Computed values

formula	space group	theory	result
Cs$_2$Sb$_2$(O$_2$)F$_{10}$	No. 10	r2SCAN+rVV10	density 4.24 g/cm³; energy relative to the most stable decomposition products 98 meV per atom; crystal binding energy relative to isolated atoms 3.85 eV atom⁻¹
LiPdH$_3$	No. 221	r2SCAN meta-GGA	density 4.58 g/cm³; energy relative to the most stable decomposition products 11 meV per atom; crystal binding energy relative to isolated atoms 2.84 eV atom⁻¹; density of states at the Fermi level 0.11 per eV per atom
SrAg4Au	P-6m2	DFT (PBEsol)	density 9.54 g/cm³; energy relative to the most stable decomposition products -1 meV per atom; density of states at the Fermi level 0.36 per eV per atom
Pb$_4$Sn$_2$TaAsO$_{13}$	No. 7	r2SCAN meta-GGA	density 8.82 g/cm³; energy relative to the most stable decomposition products 36 meV per atom; crystal binding energy relative to isolated atoms 4.93 eV atom⁻¹